First-principles data

Formula	Method	Remark	Binding energy of the free neutral atom to the sheet (positive if bound) [eV]
gold adatom defect on an unsupported 2H-WS2 monolayer with 4% in-plane biaxial tensile strain	HSE06	not checked against measurements	0.40
adatom of H on free-standing monolayer MoS2 (2H) under 2% biaxial compression	r2SCAN+rVV10	not checked against measurements	0.70
Pt interstitial impurity inside a free-standing trigonal-prismatic (2H) WSe2 monolayer	HSE06	the same atoms are lower as another defect; not checked against measurements	0.55